Simulation summary

1. [Hg(SO4)2(H2O)4]²⁻ in aqueous solution, octahedral, singlet, ligand bound by 2 sulfuryl O; ligand, in any protonation state: sulfate: ωB97M-V/SMD//B3LYP-D4 with no outer waters IAO net charge q(Hg) 1.49 e, average IAO charge per SO4 ligand -1.71 e, IAO group charge averaged over the water ligands -0.02 e, IAO charge on the most positive H 0.418 e